[r²SCAN] Al2Cu (I4/mcm), unsupported (101) film with a thickness of 1.12 nm, made, 18 atomic planes, both surfaces ending in Al 0.34 Å above the adjacent Cu plane as cut, ordered Cl overlayer adsorbed on the upper surface at a coverage of 4.3 atoms nm⁻² (remark: not checked against measurements; for the clean film: partly reconstructed from the ideal cut): energy of adsorption per chlorine atom from 1/2 Cl2, negative when bound, neglecting zero-point vibrations = -2.56 eV